Simulation summary

Within GW (G₀W₀@HSE06), BaCu2TiS4 [I222] (under 3 GPa) is found to have a calculated bandgap energy of 1.63 eV.
Within MACE-MPA-0 (machine-learned potential), LaLuP2 [P4/mmm] (67% unlike-species pairs, P2/m ordering) is found to have a cell volume per atom of 24.5 Å3/atom.
C15 ZrFe2 [Fd-3m] (under biaxial strain of -1.5% in the (001) plane) was studied in DFT-PBEsol, where its mean density of states in a window of roughly ±0.2 eV centred on EF equals 0.951 states/eV per atom, its spin polarisation of the electronic states near the Fermi level equals -17.28 %, its maximum local spin moment equals 1.656 μB, its energy relative to the unstrained structure equals 4.921 meV atom⁻¹ and its half-trace of the in-plane stress tensor (compression negative) equals -3.694 GPa. When unstrained ZrFe2 (MgCu2 type, Fd-3m) is measured, the ordered moment is 1.56 μB (for Fe).
FeGaI6 [Cm] (under 1 GPa) was studied in mTASK, where its maximum local spin moment equals 3.918 μB.